DFT results

With LDA, we obtain for silicon-doped Hf₀.₅Zr₀.₅O₂ in the polar Pca2_1 phase, Si on 6.25% of cation sites (film orientation (001), -3% biaxial strain, single quasi-random Hf₁₅Zr₁₅Si₂O₆₄ supercell, lowest unconstrained path located for switching 32 formula units) (remark: not checked against measurements) a switching barrier of 19.3 meV per formula unit. Calculations on wurtzite GaN with Y on 16.7% of the cation sites ((0001) film at 0% biaxial strain, one quasi-random Ga40Y8N48 cell, lowest unconstrained path found for polarization reversal in 48 formula units) with LDA (remark: not checked against measurements) yield a switching barrier of 96.3 meV per formula unit. Calculations on o-HfO₂ (Pca2₁, polar) ((001) film under -1% biaxial strain, lowest of the unconstrained polarization-reversal paths found, 32 f.u. reversed) with LDA (remark: not checked against measurements) yield a switching barrier of 35.6 meV per formula unit. Calculations on germanium-doped Hf₀.₅Zr₀.₅O₂ in the polar Pca2_1 phase, Ge on 6.25% of cation sites (uniform cation-plane-crossing switching path through Pbcm (oxygen crosses), (001) film, ε_biax = -2%, one quasirandom Hf₁₅Zr₁₅Ge₂O₆₄ cell) with LDA (remark: not checked against measurements) yield a switching barrier of 128.7 meV per formula unit, an energy of the reversed state relative to the start, with the dopants left in place of 1.9 meV per formula unit and a spontaneous polarization (half the charge switched along c) of 73.7 μC/cm². With r2SCAN+rVV10, we obtain for Hf₀.₅Zr₀.₅O₂ (polar orthorhombic Pca2₁) doped with Bi on 12.5% of the cation sublattice and charge-balanced by vacancies on 3.12% of O sites (zero pressure, single Hf₁₄Zr₁₄Bi₄O₆₂ SQS realization, lowest switching path found with all atoms free to move independently, 32 f.u.) (remark: not checked against measurements) a switching barrier of 26.1 meV per formula unit. Calculations on wurtzite-structure AlN containing 16.7 at.% calcium and 16.7 at.% zirconium relative to total cations (zero pressure, single Al₃₂Ca₈Zr₈N₄₈ SQS realization, lowest switching path found with all atoms free to move independently, 48 f.u.) with HSE06 on r2SCAN+rVV10 geometries (remark: not checked against measurements) yield a switching barrier of 25.3 meV per formula unit. With PBEsol, we obtain for wurtzite AlN with In on 25% of the cation sites, with the dopants confined to every second basal plane (stress-free, Al36In12N48 cell, uniform polarization reversal through the layered hexagonal structure) (remark: not checked against measurements) a switching barrier of 346.6 meV per formula unit, an energy of the reversed state relative to the start, with the dopants left in place of 0.1 meV per formula unit and a spontaneous polarization (half the charge switched along c) of 130.0 μC/cm². Calculations on wurtzite AlN with Gd on 33.3% of the cation sites ((0001) film at +1% biaxial strain, one quasi-random Al32Gd16N48 cell, lowest unconstrained path found for polarization reversal in 48 formula units) with LDA (remark: not checked against measurements) yield a switching barrier of 35.4 meV per formula unit. With r2SCAN, we obtain for AlN (wurtzite), Lu content 33.3% of cation sites (film orientation (0001), +1% biaxial strain, single quasi-random Al₃₂Lu₁₆N₄₈ supercell, lowest unconstrained path located for switching 48 formula units) (remark: not checked against measurements) a switching barrier of 43.2 meV per formula unit. Calculations on HfO₂ (polar orthorhombic Pca2₁) doped with Dy on 6.25% of the cation sublattice and charge-balanced by vacancies on 1.56% of O sites (zero pressure, single Hf₃₀Dy₂O₆₃ SQS realization, lowest switching path found with all atoms free to move independently, 32 f.u.) with r2SCAN+rVV10 (remark: not checked against measurements) yield a switching barrier of 50.4 meV per formula unit. Calculations on AlN (wurtzite), Lu content 41.7% of cation sites (zero pressure, single Al₂₈Lu₂₀N₄₈ SQS realization, lowest switching path found with all atoms free to move independently, 48 f.u.) with r2SCAN (remark: not checked against measurements) yield a switching barrier of 49.1 meV per formula unit. Calculations on Hf₀.₅Zr₀.₅O₂ (polar orthorhombic Pca2₁) doped with Ca on 3.12% of the cation sublattice and charge-balanced by vacancies on 1.56% of O sites ((111) thin film, in-plane biaxial strain 0%, one Zr₁₆Hf₁₅CaO₆₃ quasirandom supercell, homogeneous ferroelectric switching along the polar/spacer layer-exchange path) with HSE06 on r2SCAN+rVV10 geometries (remark: not checked against measurements) yield a switching barrier of 52.9 meV per formula unit. With HSE06 on r2SCAN+rVV10 geometries, we obtain for AlN (wurtzite), Ga content 33.3% of cation sites (zero pressure, single Al₃₂Ga₁₆N₄₈ SQS realization, uniform (no nucleation or domain walls) switching through the layered hexagonal structure) (remark: not checked against measurements) a switching barrier of 346.9 meV per formula unit. Calculations on cerium-doped HfO₂ in the polar Pca2_1 phase, Ce on 6.25% of cation sites (film orientation (111), -2% biaxial strain, single quasi-random Hf₃₀Ce₂O₆₄ supercell, lowest unconstrained path located for switching 32 formula units) with HSE06 on r2SCAN+rVV10 geometries (remark: not checked against measurements) yield a switching barrier of 34.8 meV per formula unit. With PBEsol, we obtain for polar orthorhombic (Pca21) HfO2 with Mn on 9.38% of the cation sites and compensating vacancies on 4.69% of the O sites (stress-free, one quasi-random Hf29Mn3O61 cell, lowest unconstrained path found for polarization reversal in 32 formula units) (remark: not checked against measurements; the polar phase is strongly distorted) a switching barrier of 52.0 meV per formula unit. Calculations on polar orthorhombic ZrO₂ (space group Pca2_1) with 12.5% of the cations replaced by Ta and 6.25% of the anions replaced by N (zero pressure, single Zr₂₈Ta₄O₆₀N₄ SQS realization, lowest switching path found with all atoms free to move independently, 32 f.u.) with LDA (remark: not checked against measurements) yield a switching barrier of 40.8 meV per formula unit. With r2SCAN, we obtain for ZnO (wurtzite), Cd content 33.3% of cation sites (zero pressure, single Zn₃₂Cd₁₆O₄₈ SQS realization, lowest switching path found with all atoms free to move independently, 48 f.u.) (remark: not checked against measurements) a switching barrier of 52.1 meV per formula unit. Calculations on silicon-doped HfO₂ in the polar Pca2_1 phase, Si on 6.25% of cation sites (film orientation (111), +1% biaxial strain, single quasi-random Hf₃₀Si₂O₆₄ supercell, lowest unconstrained path located for switching 32 formula units) with r2SCAN+rVV10 (remark: not checked against measurements; the path passes a structure below both polar states; the saddle is unconfirmed) yield a switching barrier of 9.9 meV per formula unit. With LDA, we obtain for wurtzite GaN with Yb on 16.7% of the cation sites (stress-free, one quasi-random Ga40Yb8N48 cell, uniform polarization reversal through the layered hexagonal structure) (remark: not checked against measurements) a switching barrier of 340.9 meV per formula unit, an energy of the reversed state relative to the start, with the dopants left in place of 1.9 meV per formula unit and a spontaneous polarization (half the charge switched along c) of 124.6 μC/cm². Calculations on wurtzite-type ZnO with Mg substituting 50% of the cations in c-axis-oriented columns (homogeneous ferroelectric switching via the layered hexagonal (h-BN-like) state, Zn₂₄Mg₂₄O₄₈ supercell, zero external stress) with r2SCAN+rVV10 (remark: not checked against measurements) yield a switching barrier of 37.6 meV per formula unit and an energy of the reversed state relative to the start, with the dopants left in place of 0.0 meV per formula unit. Calculations on scandium-doped wurtzite AlN (41.7% of cation sites) with dopants only in alternate basal planes (homogeneous ferroelectric switching via the layered hexagonal (h-BN-like) state, Al₂₈Sc₂₀N₄₈ supercell, zero external stress) with LDA (remark: not checked against measurements) yield a switching barrier of 42.7 meV per formula unit and an energy of the reversed state relative to the start, with the dopants left in place of 0.0 meV per formula unit. With HSE06 on r2SCAN+rVV10 geometries, we obtain for Al₀.₇₅Sc₀.₂₅N (wurtzite), Y content 8.33% of cation sites (film orientation (0001), 0% biaxial strain, single quasi-random Al₃₂Sc₁₂Y₄N₄₈ supercell, lowest unconstrained path located for switching 48 formula units) (remark: not checked against measurements) a switching barrier of 61.6 meV per formula unit. Calculations on tellurium-doped Hf₀.₅Zr₀.₅O₂ in the polar Pca2_1 phase, Te on 12.5% of cation sites (fully relaxed at zero stress, one Hf₁₄Zr₁₄Te₄O₆₄ special quasirandom structure, uniform switching path that exchanges the polar and spacer layers) with r2SCAN (remark: not checked against measurements; another path to the same state is lower) yield a switching barrier of 78.1 meV per formula unit. Calculations on GaN (wurtzite), Gd content 8.33% of cation sites (film orientation (0001), +3% biaxial strain, single quasi-random Ga₄₄Gd₄N₄₈ supercell, lowest unconstrained path located for switching 48 formula units) with HSE06 on r2SCAN+rVV10 geometries (remark: not checked against measurements) yield a switching barrier of 80.8 meV per formula unit. With r2SCAN, we obtain for charge-compensated Y/Ge co-doped polar orthorhombic Hf₀.₅Zr₀.₅O₂ (Pca2_1) with Y on 6.25% and Ge on 3.12% of cation sites and vacancies on 1.56% of O sites (σ = 0, Zr₁₅Hf₁₄Y₂GeO₆₃ SQS (one configuration), homogeneous P reversal through Pbcm, O anions traversing the metal planes) (remark: not checked against measurements) a switching barrier of 152.9 meV per formula unit, an energy of the reversed state relative to the start, with the dopants left in place of 9.3 meV per formula unit and a spontaneous polarization (half the charge switched along c) of 70.5 μC/cm². Calculations on Al₀.₈₃Sc₀.₁₇N (wurtzite), La content 2.08% of cation sites (zero pressure, single Al₃₉Sc₈LaN₄₈ SQS realization, uniform (no nucleation or domain walls) switching through the layered hexagonal structure) with r2SCAN (remark: not checked against measurements) yield a switching barrier of 181.7 meV per formula unit, an energy of the reversed state relative to the start, with the dopants left in place of 2.5 meV per formula unit and a spontaneous polarization (half the charge switched along c) of 122.9 μC/cm². Calculations on Hf₀.₅Zr₀.₅O₂ (polar orthorhombic Pca2₁) doped with Sb on 6.25% of the cation sublattice and charge-balanced by vacancies on 1.56% of O sites (σ = 0, Hf₁₅Zr₁₅Sb₂O₆₃ SQS (one configuration), homogeneous P reversal through Pbcm, O anions traversing the metal planes) with r2SCAN (remark: not checked against measurements) yield a switching barrier of 158.8 meV per formula unit, an energy of the reversed state relative to the start, with the dopants left in place of 0.4 meV per formula unit and a spontaneous polarization (half the charge switched along c) of 70.6 μC/cm². With LDA, we obtain for Al₀.₇₅Sc₀.₂₅N (wurtzite), Ga content 8.33% of cation sites (film orientation (0001), +1% biaxial strain, single quasi-random Al₃₂Sc₁₂Ga₄N₄₈ supercell, lowest unconstrained path located for switching 48 formula units) (remark: not checked against measurements) a switching barrier of 69.6 meV per formula unit. With HSE06 on r2SCAN+rVV10 geometries, we obtain for charge-compensated Gd/Ce co-doped polar orthorhombic Hf₀.₅Zr₀.₅O₂ (Pca2_1) with Gd on 6.25% and Ce on 3.12% of cation sites and vacancies on 1.56% of O sites (zero pressure, single Zr₁₅Hf₁₄Gd₂CeO₆₃ SQS realization, lowest switching path found with all atoms free to move independently, 32 f.u.) (remark: not checked against measurements) a switching barrier of 32.6 meV per formula unit. Calculations on titanium-doped ZrO₂ in the polar Pca2_1 phase, Ti on 6.25% of cation sites ((111) epitaxial film, biaxial strain of -1%, alloy modelled by one Zr₃₀Ti₂O₆₄ SQS, spatially uniform switching via a tetragonal structure) with PBEsol (remark: not checked against measurements) yield a switching barrier of 35.2 meV per formula unit, an energy of the reversed state relative to the start, with the dopants left in place of 0.4 meV per formula unit and a spontaneous polarization (half the charge switched along c) of 56.6 μC/cm². Calculations on charge-compensated Gd/Sc co-doped polar orthorhombic HfO₂ (Pca2_1) with Gd on 3.12% and Sc on 3.12% of cation sites and vacancies on 1.56% of O sites (zero pressure, single Hf₃₀GdScO₆₃ SQS realization, lowest switching path found with all atoms free to move independently, 32 f.u.) with HSE06 on r2SCAN+rVV10 geometries (remark: not checked against measurements) yield a switching barrier of 58.4 meV per formula unit. Calculations on Al₀.₇₅Sc₀.₂₅N (wurtzite), In content 8.33% of cation sites (zero pressure, single Al₃₂Sc₁₂In₄N₄₈ SQS realization, uniform (no nucleation or domain walls) switching through the layered hexagonal structure) with HSE06 on r2SCAN+rVV10 geometries (remark: not checked against measurements) yield a switching barrier of 150.2 meV per formula unit.